Calculations on Cu2AsSe4 (P-42m) with r2SCAN meta-GGA yield a bulk resistivity times mean free path along the axis where the product is largest of 20.6 ×10⁻¹⁶ Ω m².
Calculations on Cu5Au4 (P-1) with r2SCAN meta-GGA yield a bulk resistivity times mean free path along the axis where the product is largest of 10.6 ×10⁻¹⁶ Ω m².
Calculations on Co2Pt (C2/m) with r2SCAN meta-GGA yield a bulk resistivity times mean free path along the axis where the product is largest of 10.4 ×10⁻¹⁶ Ω m² and a transport spin polarization of 57 %.
Calculations on La5Fe2 (C2/c) with r2SCAN meta-GGA yield a bulk resistivity times mean free path along the axis where the product is largest of 51.0 ×10⁻¹⁶ Ω m².
With r2SCAN meta-GGA, we obtain for MgCuAl3 (P21/m) a bulk resistivity times mean free path along the axis where the product is largest of 15.1 ×10⁻¹⁶ Ω m².
With r2SCAN+rVV10, we obtain for CaAgSnTe3 (P2_1/m) a bulk resistivity times mean free path along the axis where the product is largest of 109 ×10⁻¹⁶ Ω m².
With r2SCAN meta-GGA, we obtain for TiFeNi14 (P4/mmm) a bulk resistivity times mean free path along the axis where the product is largest of 13.3 ×10⁻¹⁶ Ω m² and a transport spin polarization of 40 %.
Calculations on MnZnGa2 (P4/mmm) with r2SCAN meta-GGA yield a bulk resistivity times mean free path along the axis where the product is largest of 15.3 ×10⁻¹⁶ Ω m².
Calculations on YScMo2C3 (Cm) with r2SCAN meta-GGA yield a bulk resistivity times mean free path along the axis where the product is largest of 51.1 ×10⁻¹⁶ Ω m².
With r2SCAN meta-GGA, we obtain for Mn2Pd4Au3 (C2/m) a bulk resistivity times mean free path along the axis where the product is largest of 29.8 ×10⁻¹⁶ Ω m².
Calculations on Sr3Ti2TaO9 (P-3m1) with r2SCAN+U yield a bulk resistivity times mean free path along the axis where the product is largest of 433 ×10⁻¹⁶ Ω m².
With r2SCAN meta-GGA, we obtain for Fe6Ga2Al (C2/m) a bulk resistivity times mean free path along the axis where the product is largest of 19.0 ×10⁻¹⁶ Ω m² and a transport spin polarization of 75 %.
Calculations on Sc2MgC (P6_3/mmc) with r2SCAN meta-GGA yield a bulk resistivity times mean free path along the axis where the product is largest of 75.4 ×10⁻¹⁶ Ω m².
Calculations on ScRh2Zn (P4/mmm) with r2SCAN meta-GGA yield a bulk resistivity times mean free path along the axis where the product is largest of 14.8 ×10⁻¹⁶ Ω m².
With r2SCAN+rVV10, we obtain for SrCaRhZn (R3m) a bulk resistivity times mean free path along the axis where the product is largest of 17.7 ×10⁻¹⁶ Ω m².
Calculations on Hf6ZnIn (P4/mmm) with r2SCAN meta-GGA yield a bulk resistivity times mean free path along the axis where the product is largest of 16.8 ×10⁻¹⁶ Ω m².
Calculations on Y8RuCu2 (C2/m) with r2SCAN meta-GGA yield a bulk resistivity times mean free path along the axis where the product is largest of 46.8 ×10⁻¹⁶ Ω m² and a transport spin polarization of 9 %.
With r2SCAN meta-GGA, we obtain for LaIrGe3 (I4mm) a bulk resistivity times mean free path along the axis where the product is largest of 25.4 ×10⁻¹⁶ Ω m².
Calculations on La2Pd2Ge (C2/c) with r2SCAN meta-GGA yield a bulk resistivity times mean free path along the axis where the product is largest of 131 ×10⁻¹⁶ Ω m².
Calculations on Y4SnN3 (P63/mmc) with r2SCAN meta-GGA yield a bulk resistivity times mean free path along the axis where the product is largest of 131 ×10⁻¹⁶ Ω m².
With r2SCAN meta-GGA, we obtain for Ni2Pt8Au (C2/m) a bulk resistivity times mean free path along the axis where the product is largest of 14.2 ×10⁻¹⁶ Ω m² and a transport spin polarization of 13 %.
With r2SCAN meta-GGA, we obtain for ScFe8Al3 (P3m1) a bulk resistivity times mean free path along the axis where the product is largest of 36.5 ×10⁻¹⁶ Ω m².
With r2SCAN meta-GGA, we obtain for Ca2Mg3Ag4 (Cmce) a bulk resistivity times mean free path along the axis where the product is largest of 17.6 ×10⁻¹⁶ Ω m².
With r2SCAN meta-GGA, we obtain for CuAu5In2 (Pbam) a bulk resistivity times mean free path along the axis where the product is largest of 11.9 ×10⁻¹⁶ Ω m².
Calculations on InTi4N2S (P-6m2) with r2SCAN meta-GGA yield a bulk resistivity times mean free path along the axis where the product is largest of 23.1 ×10⁻¹⁶ Ω m².
Calculations on La2Au4Ga3Si (P-4m2) with r2SCAN meta-GGA yield a bulk resistivity times mean free path along the axis where the product is largest of 26.0 ×10⁻¹⁶ Ω m².
Calculations on Y3PdAl3Sn2 (P-62m) with r2SCAN meta-GGA yield a bulk resistivity times mean free path along the axis where the product is largest of 33.5 ×10⁻¹⁶ Ω m².
With r2SCAN meta-GGA, we obtain for V2WP3 (Pmc2_1) a bulk resistivity times mean free path along the axis where the product is largest of 53.2 ×10⁻¹⁶ Ω m².
With r2SCAN meta-GGA, we obtain for NiPt3B2 (Pm) a bulk resistivity times mean free path along the axis where the product is largest of 18.5 ×10⁻¹⁶ Ω m².
With r2SCAN meta-GGA, we obtain for Ag7SeS2F2 (Imm2) a bulk resistivity times mean free path along the axis where the product is largest of 167 ×10⁻¹⁶ Ω m².
Calculations on Ta3MoCr8 (P3m1) with r2SCAN meta-GGA yield a bulk resistivity times mean free path along the axis where the product is largest of 14.2 ×10⁻¹⁶ Ω m².
With r2SCAN meta-GGA, we obtain for Ti5Rh6Pd (Immm) a bulk resistivity times mean free path along the axis where the product is largest of 24.4 ×10⁻¹⁶ Ω m².